crystal & case & functional & remark & equilibrium charge state for E_F = E_VBM of a-HfO2 [e] & stable charge state with the Fermi level at the conduction band minimum of a-HfO2 [e] \\
\hline
oxygen interstitial near the heterointerface of an amorphous HfO2 film on amorphous Al2O3 & site 3.2 Å deep on the a-HfO2 side of interface 2, coordination 1 Al + 1 Hf + 1 O for q = +2, 1 Al + 2 Hf for q = -2 & HSE06 & one site in one model; shallow levels aren't counted; includes a wider rearrangement of the stack; its depth differs with its charge & 2 & -2 \\